Simulation summary

We ran r2SCAN + Boltzmann transport on LiRhIn2 [Fm-3m] (remark: this method missed its lab check) and found that its phonon-limited electrical resistivity at 295 K is 8.57 μΩ cm, its phonon-limited electrical resistivity at 373 K is 11.0 μΩ cm and its phonon-limited electrical resistivity at 673 K is 20.1 μΩ cm. We ran r2SCAN + Boltzmann transport with electron-phonon scattering on delafossite palladium cobaltate (remark: this method missed its lab check) and found that its a-axis phonon-limited resistivity at 295 K is 3.18 μΩ cm, its ρ<sub>ph</sub> along the c axis at 295 K is 947 μΩ cm, its phonon-limited ρ (295 K, from direction-averaged σ) is 4.76 μΩ cm and its electron mean free path λ at 295 K, from the ρλ product and the phonon-limited resistivity is 48.3 nm.